DFT results

## MgGeN2 in No. 156
PET-MAD-S 1.6+D3(BJ) (machine-learned potential) results
shear modulus (Hill average): 84.46 GPa
Young's modulus (Hill average): 211.0 GPa
elastic constant C11: 266.0 GPa
elastic constant C12: 91.29 GPa
elastic constant C13: 57.07 GPa
elastic constant C33: 318.5 GPa

## LaNi3B2 in No. 191
DFT (PBEsol) results
remark: without LO-TO splitting
highest zone-center phonon: 523 cm⁻¹

## MgHgHF3 in Cmcm
DFT (PBEsol) results
calculated smallest direct gap: 3.200 eV

## SnPbGe3SiN8 in No. 6
optB88-vdW results
remark: doubtful
hole mass (harmonic mean over directions): 1.690 m_e